Simulation summary

We ran r2SCAN+rVV10 on a 3-atom Zn cluster on hydroxylated α-Al2O3(0001), with 15.3 bridging OH per nm² (lowest flat-lying form) (remark: the flat form isn't level) and found that its shortest Zn-Zn distance within the cluster is 2.61 Å, its shortest distance to a surface O atom is 2.21 Å, its net Bader charge on the cluster is 0.05 e, its net Hirshfeld spin moment on the cluster is 0.0 μB and its adhesion energy against the free cluster frozen in this shape (positive if bound) is 0.83 eV.
We ran r2SCAN+rVV10 on a 5-atom zinc nucleus on the clean TaC(100) surface (lowest in energy among the heaped or upright isomers) and found that its shortest Zn-Zn distance within the cluster is 2.49 Å, its shortest distance to a surface C atom is 2.07 Å, its net Bader charge on the cluster is 0.44 e, its net Hirshfeld spin moment on the cluster is 0.0 μB and its adhesion energy against the free cluster frozen in this shape (positive if bound) is 5.57 eV.